Simulation summary

* Cu2ZnSnTe2Se2 (#1), (1 -1 0) slab: DFT (r2SCAN) (remark: may be polar) surface energy 0.41 J/m2
* Y3Pd4 (#148), (41-50) slab: DFT (r2SCAN) surface energy 1.28 J/m2
* La27MnIr17 (#1), (1 0 0) slab: DFT (r2SCAN) surface energy 0.82 J/m2
* monoclinic MoO2, (1 1 -1) slab: DFT (r2SCAN) surface energy 1.73 J/m2
* BaIn2Se4 (#70), (1 1 2) slab: r2SCAN+rVV10 (remark: perhaps lowered by a distortion) surface energy 0.47 J/m2
* Ti2Ga5 (#127), (2 1 1) slab: DFT (r2SCAN) surface energy 1.48 J/m2
* hexagonal WC (P-6m2), (11-20) surface: DFT (PBEsol) surface energy 4.17 J/m2; vs expt.: WC (P-6m2): mean surface energy = 2.8 J/m²
* chalcopyrite MgSnP2, (2 1 1) slab: r2SCAN+rVV10 surface energy 0.99 J/m2